solid Ca(C14H23)2(thf) (C14H23 has SMILES CC(C)c1cc(C(C)C)c(C(C)C)[cH-]1) (molecular crystal, SG C2/c, 2 f.u./primitive cell, hypothetical packing modeled on the Sr analog) was studied in rev-vdW-DF2 (remark: this method missed its lab check on differences between like compounds; this functional's sublimation energies depend on the pseudopotentials), where its sublimation enthalpy at 298 K equals 171.6 kJ/mol.